Calculated properties

When a surface O atom (bonded to In, and to C and Al of the adsorbate; 0.7 Å above the adsorbate-free surface's top heavy atom) beside reacted AlMe2Cl (split into CH3AlCl (on O) and CH3 (on O)) on clean surface of InGaZnO$_4$ in the amorphous phase (adsorption density 0.86 nm⁻²) is calculated with r2SCAN ΔSCF on r2SCAN+rVV10 geometries (remark: its lab check passed, but had no case like this; one small patch, and a learned potential made the glass; other products may be lower), the core-level O 1s binding energy (from the vacuum level of the adsorbate-free surface, calibrated to one measured line) is 538.15 eV, the core-level O 1s binding-energy shift (relative to the substrate's own line) is 2.11 eV, the initial-state part of the O 1s shift (relative to the substrate's own line) is 1.03 eV and the final-state (screening) part of the O 1s shift (relative to the substrate's own line) is 1.08 eV.
We ran RPBE ΔSCF on r2SCAN+rVV10 geometries on an O atom (in ClMoO2; bonded to Mo, and to Ru of the surface; one of 2 alike) of the adsorbed product of the step MoO2Cl2 → MoO2Cl* + Cl* on clean Ru(0001) (adsorption density 0.99 nm⁻²) (remark: its lab check passed, but had no case like this; the product may have lower forms) and found that its core-level O 1s binding energy (from the Fermi level, calibrated to one measured line) is 530.01 eV.